DFT results

1. Sc$_{2}$NiPtP$_{2}$ (P2$_{1}$/m): DFT (r2SCAN) formation energy from the elements -1.32 eV/atom
2. KC$_{8}$Br (Pmmm): DFT (r2SCAN) formation energy from the elements -0.36 eV/atom
3. Ni5PtZn2 (I4/mmm): DFT (r2SCAN) formation energy from the elements -0.16 eV/atom
4. SrPrVO$_{4}$ (I4mm): r2SCAN+U formation energy from the elements -3.17 eV/atom
5. OsN2Br2 (Immm): rev-vdW-DF2 formation energy from the elements -0.11 eV/atom
6. TiNbO$_{4}$ (Cmmm): DFT (r2SCAN) formation energy from the elements -3.04 eV/atom
7. elpasolite Cs2NaBiF6 (Fm-3m): hybrid DFT (HSE06) formation energy from the elements -2.71 eV/atom
8. Y12Ni7 (Im-3): DFT (r2SCAN) formation energy from the elements -0.22 eV/atom
9. Rb$_{2}$CuAuI$_{6}$ (C2/m): HSEsol formation energy from the elements -0.76 eV/atom
10. MoReB$_{4}$ (P$\bar{6}$m2): DFT (r2SCAN) formation energy from the elements -0.40 eV/atom
11. Cs2GeBr4 (I4/mmm): HSEsol formation energy from the elements -1.41 eV/atom
12. NbNS (Pmmn): r2SCAN+D3 formation energy from the elements -1.03 eV/atom
13. Mn5Au3Ga (Amm2): DFT (r2SCAN) formation energy from the elements -0.30 eV/atom
14. Cu2MgTiO4 (C2/c): DFT (r2SCAN) formation energy from the elements -2.20 eV/atom
15. ScVRe (Cmcm): DFT (r2SCAN) formation energy from the elements -0.21 eV/atom
16. Mn$_{2}$CoH$_{4}$Cl (I4mm): r2SCAN+rVV10 formation energy from the elements -0.21 eV/atom
17. Sr4Ti3O10 (I4/mmm): DFT (r2SCAN) formation energy from the elements -3.41 eV/atom
18. ScNbSb (I4/mmm): DFT (r2SCAN) formation energy from the elements -0.71 eV/atom
19. PdAs2O6 (P-31m): r2SCANh formation energy from the elements -1.12 eV/atom
20. K$_{4}$PdS$_{3}$ (Immm): optB86b-vdW formation energy from the elements -0.95 eV/atom
21. BaFeH$_{8}$ (I$\bar{4}$m2): hybrid DFT (HSE06) formation energy from the elements -0.17 eV/atom
22. Fe3Cr7O16 (P1): r2SCAN+U formation energy from the elements -2.09 eV/atom
23. Na2FeCl4 (I41/amd): r2SCAN+U formation energy from the elements -1.68 eV/atom
24. PdTl (P63/mmc): DFT (r2SCAN) formation energy from the elements -0.21 eV/atom
25. GdCrO3 (Pnma): PBE+U formation energy from the elements -3.10 eV/atom
26. YRh$_{3}$C (Pm$\bar{3}$m): DFT (r2SCAN) formation energy from the elements -0.55 eV/atom
27. RbV3(SO4)2(OH)6 (R-3m): r2SCAN+U formation energy from the elements -1.82 eV/atom
28. LiMn$_{2}$AgSb$_{2}$ (P4$_{2}$22): DFT (r2SCAN) formation energy from the elements -0.27 eV/atom
29. KNa$_{4}$ (I4/mmm): DFT-PBE formation energy from the elements 0.05 eV/atom
30. Y$_{3}$Pt$_{5}$Al$_{6}$ (Immm): DFT (r2SCAN) formation energy from the elements -1.20 eV/atom
31. CuBe3S4 (I-42m): r2SCAN+rVV10 formation energy from the elements -0.92 eV/atom
32. NbV$_{3}$O$_{6}$ (R32): r2SCAN+U formation energy from the elements -2.57 eV/atom